crystal & space group & system & functional & remark & ⁶⁹Ga isotropic hyperfine coupling [MHz] & axial hyperfine coupling constant b of ⁶⁹Ga (with A∥ = a + 2b) [MHz] \\
\hline
monoclinic gallium oxide & - & substitutional Be on the Ga site neighboring substitutional S on the O site (Be_Ga–S_O), charge 0, spin 1/2, on the Ga site with 4 O at a mean 1.84 Å and the O site with 3 Ga at a mean 1.91 Å, about Cs symmetry, nucleus: Ga with 4 O at 1.83 to 1.87 Å, 3.25 Å from the atom with the most spin, mean of 2 alike & r2SCAN on HSE06 geometries & this charge is never the stable one; the isotropic part lacks core polarization; in a test radical the isotropic part was over 25% off the all-electron value & -13.0 & 0.28 \\
wurtzite GaN & P63mc & Cd on Ga's site next to interstitial Li, charge +1, spin 1/2, about Cs symmetry, nucleus: Ga with 4 N at 1.94 to 1.95 Å, 1.95 Å from the atom with the most spin & r2SCAN on HSE06 geometries & the isotropic part lacks core polarization; in a test radical the isotropic part was over 25% off the all-electron value & -61.2 & 1.44 \\
cubic gallium arsenide & - & substitutional Sn on the Ga site neighboring the As vacancy (Sn_Ga–V_As), charge +1, spin 1/2, about Cs symmetry, nucleus: Ga with 3 As at 2.48 to 2.50 Å, with the most spin & r2SCAN on HSE06 geometries & this charge is never the stable one; the isotropic part lacks core polarization; in a test radical the isotropic part was over 25% off the all-electron value & 1936 & 67.2 \\
magnesium oxide (MgO) & No. 225 & substitutional Ga on the Mg site neighboring substitutional Na on the Mg site (Ga_Mg–Na_Mg), charge -1, spin 1/2, about C2v symmetry, nucleus: Ga with 6 O at 2.08 to 2.29 Å, part of the defect and with the most spin & DD-PBE0 on HSE06 geometries & this charge is never the stable one; the isotropic part lacks core polarization & 8487 & 6.08 \\